Computed values

r2SCAN+rVV10 predicts that the reaction Ge-S + HCl → Ge-Cl + H-S of one molecule with one Ge-S bond in amorphous GeS2 (at one 2.22 Å bond picked as typical, with the attacked Ge bonded to 4 S, and the leaving S to 2 Ge at an angle of 106° to the bond, at the transition state) (remark: a learned potential made the glass) has a ν_imag (rest of the glass frozen) of 412 cm-1, a distance between the attacked Ge and the leaving S of 2.37 Å, a Ge–Cl distance (attacked atom to the molecule's Cl) of 2.71 Å, a d(Cl_molecule–H_transferred) of 1.84 Å and a distance between the leaving-group sulfur and the transferring hydrogen of 1.44 Å.